Simulation summary

mTASK run on WC-type MoP finished: density of states within about 0.2 eV of the Fermi level = 0.343 states/eV per atom, mean Fermi velocity = 6.920 10⁵ m/s